DFT results

BaInSnZn2, (100) slab, about 9 Å thick (on the ordered crystal's own axes), with Ag for the outermost In by GGA-PBEsol => vacuum work function 3.33 eV
CaNi2In2 [C2/m], (110) surface, 11.1 Å film by rev-vdW-DF2 => vacuum work function 4.26 eV
CaCu2Al [R3m], (11-20) surface, 4.2 Å film by GGA-PBEsol => vacuum work function 3.75 eV
orthorhombic Au3Lu [Pmmn, orthorhombic], (100) surface plane, 4.9 Å film by GGA-PBEsol => vacuum work function 4.46 eV
hexagonal As2CuZr6 [P-62m, hexagonal], (10-10) surface plane, 12.8 Å film by HSE => vacuum work function 3.59 eV
rhombohedral CrSe8V3 [R-3m, rhombohedral], freestanding sheet, 1 layer by vdW-DF-C09 => vacuum work function 5.37 eV
cubic Al2RhRu [Fm-3m, cubic], (110) surface plane, 6.3 Å film by DFT-LDA => vacuum work function 4.99 eV
monoclinic O2Ti5 [C2/c, monoclinic], (001) surface plane, 8.0 Å film by DFT-LDA => vacuum work function 3.03 eV
tetragonal GaSiZr4 [P4/mcc, tetragonal], (101) surface plane, 8.3 Å film by r²SCAN => vacuum work function 3.45 eV
KCuFCl2 [I4/mcm], (100) surface, 10.5 Å film by DFT-LDA => vacuum work function 6.83 eV
Mg2Y3Au3Zn [Amm2], (010) surface, 13.0 Å film by optB88-vdW => vacuum work function 2.91 eV
tetragonal AlCaGa2Mg [I-4m2, tetragonal], (100) surface plane, 10.6 Å film by r2SCAN+rVV10 => vacuum work function 4.02 eV
fcc Ir [Fm-3m, cubic], (311) surface plane, 6.9 Å film by r²SCAN => vacuum work function 5.27 eV; vs lab value: Ir (fcc (A1), Fm-3m): work function 5.4 eV
monoclinic AgF5K [C2/m, monoclinic], (100) surface plane, 8.5 Å film by HSE => vacuum work function 9.28 eV
Ga2VZr6, (10-10) slab, about 13 Å thick (on the ordered crystal's own axes) by GGA-PBEsol => vacuum work function 3.64 eV
tetragonal AgAl [P4/mmm, tetragonal], (110) surface plane, 10.1 Å film by r2SCAN+SOC => vacuum work function 4.38 eV